First-principles data

Compound, Symmetry, System, Theory, Result
Ca2Ge3O8, "C2/m, monoclinic", -, SevenNet-l3i5 (machine-learned potential), Hill-averaged shear modulus G_H 55.81 GPa; polycrystalline Young's modulus (Hill) 146.5 GPa; Voigt-Reuss-Hill Poisson ratio ν_VRH 0.312; v_L (polycrystal) 6.746 km s⁻¹; transverse acoustic velocity v_T in polycrystalline form 3.525 km s⁻¹; Debye temperature Θ_D from the average sound velocity 511.2 K
TaRuRhGa, "I-4m2, tetragonal", "(100) surface plane, film 4.1 angstroms in thickness", DFT-PBEsol, workfunction 4.6 eV